MS2 gives Co₂VSi₂ [I4/mmm, No. 139] an electronic DOS in a window of about ±0.2 eV centered on the Fermi energy of 0.533 states/eV per atom.
r2SCAN gives Mn₃CdN [Pm3̄m, No. 221] (remark: not the ground state) an electronic DOS in a window of about ±0.2 eV centered on the Fermi energy of 0.364 states/eV per atom, a spin polarisation near the Fermi level of -54.48 % and a largest local magnetic moment (spin contribution) of 3.361 μB.
HSE06 gives Ca₂AgIn [P4/mmm, No. 123] an electronic DOS in a window of about ±0.2 eV centered on the Fermi energy of 0.489 states/eV per atom.
PBEsol+SOC gives AlScCu2O2Te2 [P4mm] an electronic DOS in a window of about ±0.2 eV centered on the Fermi energy of 0.241 states/eV per atom.
r2SCAN predicts that CuCrSe2 [R3m] (at 15 GPa) has an electronic DOS in a window of about ±0.2 eV centered on the Fermi energy of 0.060 states/eV per atom, a spin polarisation near the Fermi level of 76.45 % and a largest local magnetic moment (spin contribution) of 2.889 μB.
rev-vdW-DF2 predicts that Y₅SbP₄ [Immm, No. 71] (applied [010]–[001] shear of +6.75%) has an electronic DOS in a window of about ±0.2 eV centered on the Fermi energy of 0.137 states/eV per atom.
r2SCAN+rVV10 gives TiCu₄ [I4/m, No. 87] an electronic DOS in a window of about ±0.2 eV centered on the Fermi energy of 0.478 states/eV per atom.
HISS predicts that NiB [Cmcm, No. 63] (uniaxial strain ε = -3% along [010]) has an electronic DOS in a window of about ±0.2 eV centered on the Fermi energy of 0.171 states/eV per atom, an avg. Fermi velocity vF of 7.173 10⁵ m/s, a total energy per atom referenced to zero strain of 9.383 meV/atom and a uniaxial stress (tension positive) of -13.03 GPa.
r2SCAN predicts that Hf₂Ti₂CN₃ [Pmmm, No. 47] has an electronic DOS in a window of about ±0.2 eV centered on the Fermi energy of 0.334 states/eV per atom, a G_VRH of 190.5 GPa, an isotropic Young's modulus in the Voigt–Reuss–Hill (VRH) scheme of 465.3 GPa, a ν_VRH of 0.221, an isotropic aggregate VP of 7.395 km/s and an aggregate shear-wave velocity VS of 4.425 km/s.
SOGGA predicts that LiBa₂TiO₆ [Fm3̄m, No. 225] (same cell size and shape as LiBa₂RuO₆) (remark: doubtful: a missing or small moment may come from starting with too little spin, or none) has an electronic DOS in a window of about ±0.2 eV centered on the Fermi energy of 1.234 states/eV per atom and a largest local magnetic moment (spin contribution) of 0.000 μB.
TASK gives V [Im3̄m, No. 229] an electronic DOS in a window of about ±0.2 eV centered on the Fermi energy of 1.600 states/eV per atom, an avg. Fermi velocity vF of 4.327 10⁵ m/s, a ħω_p (directional average) of 8.374 eV and a ⟨ρλ⟩ (orientational average) of 3.559 10⁻¹⁶ Ω m². Experimentally, it has a plasma energy of 5.2 eV.
PBEsol predicts that V₄Cu₂CN [P3̄m1, No. 164] has an electronic DOS in a window of about ±0.2 eV centered on the Fermi energy of 0.757 states/eV per atom, a G_VRH of 80.26 GPa, an isotropic Young's modulus in the Voigt–Reuss–Hill (VRH) scheme of 212.1 GPa, a c11 of 335.9 GPa, a c12 of 140.5 GPa and a c13 of 130.8 GPa.